The reaction Cl* + H* → HCl(g) (recombinative desorption) at the two atoms of one dimer (Ge-Cl and Ge-H) on otherwise H-covered Ge(001)-2×1, strained by −3.0% in its plane (2.41 nm² cell) was studied in transition-state theory on rev-vdW-DF2//r²SCAN+rVV10 (remark: r2SCAN+rVV10 missed its lab check on barriers; the products lie above the transition state), where its log10 of the rate constant of crossing the barrier in s⁻¹ (300 °C) equals 0.6, its log10 of the rate constant of crossing the barrier in s⁻¹ (400 °C) equals 2.4 and its log10 of the rate constant of crossing the barrier in s⁻¹ (500 °C) equals 3.8.
Within LC-ωPBE-D3(BJ)/SMD//B3LYP-D4, aqueous Si–N bond cleavage by H2O, assisted by H₃PO₄, in the hydrogen-rich nitride or polysilazane cluster model SiH₂(NH₂)-NHSiH₃ (3 further explicit waters, etchant at 1 mol/L, associative path) (remark: this method missed its lab check; the change with temperature is unreliable; probably overstates the barrier, as another protonated group would leave first; ωB97M-V's Si-N barriers are far below those from measured etch rates) is found to have a log10 of the Eyring rate per bond in s⁻¹ (80 °C, 1 mol/L of etchant) of 7.4 and a log10 of the Eyring rate per bond in s⁻¹ (160 °C, 1 mol/L of etchant) of 8.5.
An O atom (bonded to 2 In, 1 Ga and 1 Zn; 3.10 Å from the defect) at an O vacancy (charge +2; the missing O was bonded to 1 In and 2 Zn; nearest metals Zn at 2.2 Å, In at 2.6 Å, Zn at 2.9 Å, Zn at 3.2 Å and In at 3.2 Å) in amorphous In-Ga-Zn oxide (In:Ga:Zn = 3:1:2) was studied in HSE06 on r²SCAN geometries (remark: such values missed their lab check; a learned potential made the glass), where its quadrupole coupling C_Q of ¹⁷O equals -1.89 MHz.
Within PBE0-D3(BJ)//ωB97X-D3(BJ), dissociative electron attachment to gas-phase CF producing C⁻ and F (remark: not checked against measurements) is found to have a thermochemical threshold energy at 0 K of 4.34 eV.